Computed values

tetragonal Ba$_4$Mg$_3$Li (space group P4/mmm, No. 123) by r2SCAN+SOC => volume 43 Å³/atom
trirutile CuTa$_2$O$_6$ by DFT-r2SCAN => volume 11 Å³/atom
cubic Mg$_3$Cu$_3$P$_4$ (space group P-43m, No. 215) by DFT (LDA) => volume 17 Å³/atom
rhombohedral BaCoZnAl (space group R3m, No. 160) by DFT-PBEsol => volume 22 Å³/atom